{"formula": "Sr3CaSe4", "sg": "Pm-3m", "case": "Ag substituting for Sr, 1 in 12", "xc": "r²SCAN+D3(BJ)", "M_tot per cell [Bohr magnetons]": 1, "maximum spin magnetic moment on a single atom [Bohr magnetons]": 0.175}
{"formula": "double perovskite Cs2NaSbCl6", "sg": "Fm-3m", "case": "neutral Sb vacancy, 40-atom supercell", "xc": "GGA-PBEsol", "remark": "doubtful: two programs disagree under PBEsol", "M_tot per cell [Bohr magnetons]": 1}
{"formula": "Mo2 S3 Se1", "sg": "R3m", "case": "P atom occupying a Se lattice site (site 1 of 2), sublattice concentration 1/6", "xc": "r²SCAN", "remark": "doubtful", "M_tot per cell [Bohr magnetons]": 0.000, "maximum spin magnetic moment on a single atom [Bohr magnetons]": 0.000}
{"formula": "Ge1 Hf1 O4", "sg": "I41/amd", "case": "neutral H in an interstitial position, 36-atom supercell", "xc": "rVV10", "M_tot per cell [Bohr magnetons]": 1.001, "maximum spin magnetic moment on a single atom [Bohr magnetons]": 0.270}
{"formula": "Br1 K5 O2 Pd1", "sg": "P4/mmm", "case": "neutral Pd-on-Br antisite, 36-atom supercell", "xc": "r²SCAN", "M_tot per cell [Bohr magnetons]": 1, "maximum spin magnetic moment on a single atom [Bohr magnetons]": 0.121}
{"formula": "Ga1 K1 Po2", "sg": "I4/mcm", "case": "Ge atom occupying a Ga lattice site, sublattice concentration 1/8", "xc": "LDA", "remark": "doubtful", "M_tot per cell [Bohr magnetons]": 0.346, "maximum spin magnetic moment on a single atom [Bohr magnetons]": 0.047}
{"formula": "V-Co-Al compound V2CoAl", "sg": "I4/mmm", "case": "neutral vanadium-on-Al antisite, 32-atom supercell", "xc": "r²SCAN", "remark": "doubtful", "M_tot per cell [Bohr magnetons]": 5.152}
{"formula": "platinum sulfide PtS", "sg": "P42/mmc", "case": "Ag atom occupying a Pt lattice site, sublattice concentration 1/16", "xc": "WC", "remark": "doubtful", "M_tot per cell [Bohr magnetons]": 0.030, "maximum spin magnetic moment on a single atom [Bohr magnetons]": 0.006}
{"formula": "ilmenite-type ZnGeO3", "case": "Cr atom occupying a Ge lattice site, sublattice concentration 1/8", "xc": "r²SCAN", "M_tot per cell [Bohr magnetons]": 2, "maximum spin magnetic moment on a single atom [Bohr magnetons]": 1.911}
{"formula": "zinc-blende GaN", "case": "Cr atom occupying a Ga lattice site, sublattice concentration 1/27", "xc": "r²SCAN+rVV10", "M_tot per cell [Bohr magnetons]": 2.956, "maximum spin magnetic moment on a single atom [Bohr magnetons]": 2.420}
{"formula": "molybdenum chromium nitride Mo7CrN8", "sg": "P3m1", "case": "In atom occupying a Mo lattice site (site 3 of 3), sublattice concentration 1/14", "xc": "HSE12", "M_tot per cell [Bohr magnetons]": 3.477, "maximum spin magnetic moment on a single atom [Bohr magnetons]": 2.524}
{"formula": "natisite-type Na2TiGeO5", "case": "Ga atom occupying a Ge lattice site, sublattice concentration 1/4", "xc": "GGA-PBEsol", "remark": "doubtful: the moment doesn't fit the electron count, so bands are partly filled on this k-mesh", "M_tot per cell [Bohr magnetons]": 0.792, "maximum spin magnetic moment on a single atom [Bohr magnetons]": 0.074}
{"formula": "Ti-Mn-Pt-Al compound TiMnPtAl", "sg": "F-43m", "case": "Ag atom occupying a Pt lattice site, sublattice concentration 1/8", "xc": "r²SCAN", "remark": "doubtful", "M_tot per cell [Bohr magnetons]": 0.407, "maximum spin magnetic moment on a single atom [Bohr magnetons]": 0.043}
{"formula": "HfSnS3Se", "sg": "Imm2", "case": "P substituting for S (site 1 of 3), 1 in 12", "xc": "LDA", "remark": "doubtful", "M_tot per cell [Bohr magnetons]": 0.194, "maximum spin magnetic moment on a single atom [Bohr magnetons]": 0.098}
{"formula": "Cu3 S2 Te2 V1", "sg": "Cmm2", "case": "neutral vanadium-on-Te antisite, 32-atom supercell", "xc": "GGA-PBEsol", "M_tot per cell [Bohr magnetons]": 4.998, "maximum spin magnetic moment on a single atom [Bohr magnetons]": 2.924}
{"formula": "Cd6SeTe5", "sg": "P3m1", "case": "neutral Cd vacancy (site 4 of 6), 36-atom cell", "xc": "GGA-PBEsol", "remark": "doubtful", "M_tot per cell [Bohr magnetons]": 0.273, "maximum spin magnetic moment on a single atom [Bohr magnetons]": 0.026}
{"formula": "hexagonal Gd2O3", "case": "Bi atom occupying a Gd lattice site, sublattice concentration 1/12", "xc": "r²SCAN", "M_tot per cell [Bohr magnetons]": 77, "maximum spin magnetic moment on a single atom [Bohr magnetons]": 6.751}
{"formula": "Cd6 S5 Se1", "sg": "Cm", "case": "neutral Cd vacancy (site 3 of 6), 36-atom supercell", "xc": "MS2", "remark": "doubtful: the moment doesn't fit the electron count, so bands are partly filled on this k-mesh", "M_tot per cell [Bohr magnetons]": 1.266, "maximum spin magnetic moment on a single atom [Bohr magnetons]": 0.245}
{"formula": "B3Si", "sg": "Imma", "case": "V substituting for Si (site 1 of 2), 1 in 8", "xc": "r²SCAN", "M_tot per cell [Bohr magnetons]": 1, "maximum spin magnetic moment on a single atom [Bohr magnetons]": 0.790}
{"formula": "As3 In4 N1", "sg": "P21", "case": "Fe atom occupying an In lattice site (site 2 of 4), sublattice concentration 1/16", "xc": "r²SCAN", "remark": "doubtful: the moment doesn't fit the electron count, so bands are partly filled on this k-mesh", "M_tot per cell [Bohr magnetons]": 3.153, "maximum spin magnetic moment on a single atom [Bohr magnetons]": 3.100}
{"formula": "magnesium molybdenum fluoride MgMoF6", "sg": "C2/m", "case": "S atom occupying a F lattice site (site 1 of 2), sublattice concentration 1/24", "xc": "r²SCAN+D3(BJ)", "M_tot per cell [Bohr magnetons]": 7, "maximum spin magnetic moment on a single atom [Bohr magnetons]": 1.278}
{"formula": "copper bismuth tungsten oxide CuBiW2O8", "sg": "P1", "case": "vanadium atom occupying a W lattice site (site 2 of 2), sublattice concentration 1/8", "xc": "r²SCAN", "M_tot per cell [Bohr magnetons]": 0.999, "maximum spin magnetic moment on a single atom [Bohr magnetons]": 0.244}
{"formula": "manganese aluminum tin carbide Mn4AlSnC2", "sg": "P-6m2", "case": "neutral Al vacancy, 32-atom supercell", "xc": "mTASK", "remark": "not the ground state; doubtful", "M_tot per cell [Bohr magnetons]": 49.2}
{"formula": "Ir-Co-Ni compound Ir2CoNi", "sg": "I4/mmm", "case": "Zn atom occupying a Ni lattice site, sublattice concentration 1/8", "xc": "r²SCAN", "remark": "doubtful", "M_tot per cell [Bohr magnetons]": 32.16}
{"formula": "Cd3HgTe4", "sg": "P3m1", "case": "neutral Cd vacancy (site 3 of 3), 32-atom cell", "xc": "r²SCAN+D3(BJ)", "remark": "doubtful: the moment doesn't fit the electron count, so bands are partly filled on this k-mesh", "M_tot per cell [Bohr magnetons]": 0.556, "maximum spin magnetic moment on a single atom [Bohr magnetons]": 0.088}
{"formula": "Ga6 N5 P1", "sg": "R3", "case": "neutral N vacancy (site 1 of 3), 24-atom supercell", "xc": "r²SCAN", "M_tot per cell [Bohr magnetons]": 1, "maximum spin magnetic moment on a single atom [Bohr magnetons]": 0.088}
{"formula": "titanium vanadium chloride TiVCl6", "sg": "C2/m", "case": "Mn atom occupying a vanadium lattice site, sublattice concentration 1/4", "xc": "r²SCAN", "M_tot per cell [Bohr magnetons]": 2, "maximum spin magnetic moment on a single atom [Bohr magnetons]": 4.467}
{"formula": "potassium lead oxide K2Pb2O3", "sg": "I213", "case": "neutral K vacancy, 28-atom supercell", "xc": "v2-sregTM", "remark": "doubtful", "M_tot per cell [Bohr magnetons]": 0.490, "maximum spin magnetic moment on a single atom [Bohr magnetons]": 0.040}
{"formula": "Ge1 S2 Se2 Sn1", "sg": "P21/m", "case": "Ga atom occupying a Sn lattice site, sublattice concentration 1/4", "xc": "r²SCAN+rVV10", "remark": "doubtful: the moment doesn't fit the electron count, so bands are partly filled on this k-mesh", "M_tot per cell [Bohr magnetons]": 0.778, "maximum spin magnetic moment on a single atom [Bohr magnetons]": 0.177}
{"formula": "scandium indium gallium nitride Sc2In3Ga3N8", "sg": "Cm", "case": "neutral Sc vacancy (site 2 of 2), 32-atom supercell", "xc": "optB88-vdW", "remark": "doubtful: the cell, or its vacuum, may be too small for this result", "M_tot per cell [Bohr magnetons]": 1, "maximum spin magnetic moment on a single atom [Bohr magnetons]": 0.672}
{"formula": "As1 Bi1 Mg2 O6", "sg": "Cmcm", "case": "Cl atom occupying an O lattice site (4-fold site), sublattice concentration 1/24", "xc": "LDA", "remark": "doubtful", "M_tot per cell [Bohr magnetons]": 0.002, "maximum spin magnetic moment on a single atom [Bohr magnetons]": 0.000}
{"formula": "HfSnPt2Se8", "sg": "P2/m", "case": "Fe substituting for Pt (site 2 of 2), 1 in 4", "xc": "r²SCAN+rVV10", "M_tot per cell [Bohr magnetons]": 2.074, "maximum spin magnetic moment on a single atom [Bohr magnetons]": 2.491}